Crystal, Space group, System, Functional, Formation energy with Fermi level at valence band top (charge +1) [eV], Formation energy with Fermi level at valence band top (charge 0) [eV], Formation energy with Fermi level at valence band top (charge -1) [eV]
CsAs2Se3, Pnma, "F on Se's site, site 8d at 0.12 0.51 0.34, in the growth that favours it most", r2SCAN+rVV10 with HSE06 band edges, -0.09, 1.21, 2.82